| Formula | System | Theory | Remark | Energy gained as the hydroxylated monolayer bonds to the metal and releases H2 (positive if favorable) [J/m²] |
|---|---|---|---|---|
| Ir(111) under a methylated silica monolayer that faces it with 2 metal-bound oxygens and 2 hydroxyl groups per Si8O12 cell | a proxy for a low-k dielectric | rev-vdW-DF2 | not checked against measurements; an idealized interface | 0.128 |
| Cu(111) under a methylated silica monolayer that faces it with 2 metal-bound oxygens and 2 hydroxyl groups per Si8O12 cell | a model of a low-k dielectric | rev-vdW-DF2 | not checked against measurements; an idealized interface | 0.162 |
| Mo(110) under a methylated silica monolayer that faces it with 4 metal-bound oxygens per Si8O12 cell | a proxy for a low-k dielectric | r²SCAN | not checked against measurements; an idealized interface | 0.935 |